Calculations on TiTaWRu (1 1 0) (P4mm) (t$_{film}$ = 13.3 Å) with mTASK yield a work function Φ of 4.01 eV. Calculations on a neutral zinc vacancy (VZn) (site 3 of 3) in La$_2$AgZn$_4$Ge$_3$ (P$\bar{4}$m2) (30 atoms per supercell) with HSE06 hybrid DFT yield a density of electronic states g(E) within roughly 0.4 eV on either side of the Fermi level of 0.287 states/eV per atom. With DFT (PBEsol), we obtain for Zn substituting for Ni (site 4 of 4) in Pd3Ni7 (P-6m2) (14.3% Zn) a density of electronic states g(E) within roughly 0.4 eV on either side of the Fermi level of 1.405 states/eV per atom, a spin polarisation of the electronic states near the Fermi level of -50.35 %, a total spin moment m$_s$ of the cell of 3.847 μ_B and a maximum atom-resolved spin moment of 0.778 μ_B. With optPBE-vdW, we obtain for cobalt substituting for vanadium (Co$_\text{V}$) (site 1 of 3) in V$_5$S$_8$ (pentavanadium octasulfide) (C2/m) (1/10 substitution) (remark: doubtful: the moment doesn't fit the electron count, so bands are partly filled on this k-mesh) a total spin moment m$_s$ of the cell of 8.833 μ_B and a maximum atom-resolved spin moment of 1.607 μ_B. With r2SCAN meta-GGA, we obtain for Pt4Cu2InGa (I4/mmm) a density ρ of 15.35 g/cm³, a mean nearest-neighbor separation of 2.720 Å, a unit-cell parameter a of 5.665 Å, a c of 7.363 Å, an average distance between Ga and its 12 nearest neighbours of 2.758 Å and an average distance between In and its 12 nearest neighbours of 2.758 Å. With HSE06 hybrid DFT, we obtain for a neutral Te vacancy (site 1 of 4) in Cd8STe7 (Amm2) (32-atom cell, from the pure elements) (remark: doubtful: it includes the strain energy of another functional's geometry) a formation enthalpy of 2.72 eV. Calculations on Sc$_5$Ga$_2$N$_7$ (C2/m) with HSE06 hybrid DFT yield a computed band gap of 1.76 eV. Calculations on a sheet of WMoSSe3 (Pmc21) (1 layer) with TASK (remark: doubtful) yield an ionization energy of 5.59 eV. Calculations on magnesium substituting for silver (MgAg) (site 3 of 3) in PdNi$_2$Ag$_3$In$_9$ (P3m1) (1/9 substitution) with r2SCAN meta-GGA yield a unit-cell parameter a of 4.624 Å, a c of 16.60 Å, an average bond length at the dopant site (11 nearest neighbors) of 2.930 Å and a relative change in volume per atom of 0.619 %. With r2SCAN meta-GGA, we obtain for tantalum substituting for indium (TaIn) in wurtzite indium mononitride (1/18 substitution) a ΔE$_{sub}$ of -1.77 eV. Calculations on Sc substituting for Hf in HfPdSi (Pnma) (1 in 8) with PET-OMat-S+D3(BJ) (machine-learned potential) yield a ΔE$_{sub}$ of -0.17 eV. Calculations on a neutral tantalum vacancy (VTa) (5-fold site) in Sc$_2$Ta$_3$C$_4$ (C2/m) (27 atoms per supercell) with mBEEF yield a density of electronic states g(E) within roughly 0.4 eV on either side of the Fermi level of 0.295 states/eV per atom.